## KPH [P1, No. 1], -1.5% uniaxial deformation along [100]
HSE results
remark: doubtful
direction-averaged hole mass mh (harmonic mean): 1.608 m_e

## Zr-Ni-Ga compound Zr2NiGa [P4/mmm, No. 123]
RPA@r²SCAN results
enthalpy of formation: -0.4 eV atom⁻¹

## SrNi2P2 [I4/mmm]
HSE results
D(E) averaged from about 0.2 eV below to about 0.2 eV above EF: 0.427 states/eV per atom

## Sc2VPO8 [I-4m2], at 1.5 GPa
r²SCAN results
volume: 11 Å³ per atom

## iron molybdenum boride FeMoB2 [Amm2, No. 38]
mBEEF results
volume: 9 Å³ per atom

## Rh-Tl compound Rh7Tl [Fm-3m, No. 225]
PET-OMat-S (machine-learned potential) results
enthalpy of formation: 0.1 eV atom⁻¹

## Sc-Ni compound ScNi2 [Fd-3m, No. 227], at a pressure of 2.5 GPa
GGA-PBEsol results
lowest zone-center optical phonon frequency (negative if imaginary): 112.3 cm^-1

## lithium tantalum oxide Li7TaO6 [R3, No. 146]
r²SCAN results
absorption edge at α = 10 μm⁻¹: 5.267 eV
optical reflectance for 589 nm light: 9.477 %
optical constant n at 589 nm: 1.889
extinction coefficient at 589 nm: 0.000
optical constant n at 193 nm: 1.814
extinction coefficient at 193 nm: 1.177

## strontium calcium oxide SrCaO2 [R-3m, No. 166], under biaxial strain of +1% in the (0001) plane
HSE results
electron band mass: 0.53 m_e

## hafnium titanium iron antimonide HfTiFe3Sb2 [Cm, No. 8], ordered Cm structure
HSE results
volume: 15 Å³ per atom

## YLuBi2 [P4/mmm]
HSEsol results
D(E) averaged from about 0.2 eV below to about 0.2 eV above EF: 0.091 states/eV per atom

## Mn-Pt-Cu-Ag compound Mn4Pt2CuAg [C222, No. 21], under biaxial strain of +3% in the (001) plane
HISS results
D(E) averaged from about 0.2 eV below to about 0.2 eV above EF: 0.279 states/eV per atom
degree of spin polarisation around EF: -3.39 %
largest single-site spin moment (m_max): 4.457 Bohr magnetons